DFT results

hydroxylated α-Al2O3(0001), with 15.3 bridging OH per nm², surface Al atom (bonded to 5 O; 1.4 Å below the adsorbate-free surface's top heavy atom; one of 2 alike) beside reacted TaBr5 (turned into Br5HOTa (with OH from the slab, with no bond to the surface)), coverage 0.73 per nm²; PBEsol ΔSCF on r2SCAN+rVV10 geometries (remark: its lab check passed, but had no case like this; its calibration, in a metal, may not carry over; other products may be lower); core-level Al 2p3/2 binding energy (from the vacuum level of the adsorbate-free surface, calibrated to one measured line) 77.70 eV
AlN(0001), with three F for every four top Al atoms, surface Al atom (bonded to 3 N, and to N of the adsorbate; 1.8 Å below the adsorbate-free surface's top heavy atom) beside intact adsorbed NH3, coverage 1.00 per nm²; HSE06 ΔSCF on r2SCAN+rVV10 geometries (remark: its lab check passed, but had no case like this; the slab has an unscreened polarization field; the slab's own field lowers the top's lines by roughly 0.55 eV against the substrate's; its calibration, in a metal, may not carry over; a bond of the surface opens); core-level Al 2p3/2 binding energy (from the vacuum level of the adsorbate-free surface, calibrated to one measured line) 80.08 eV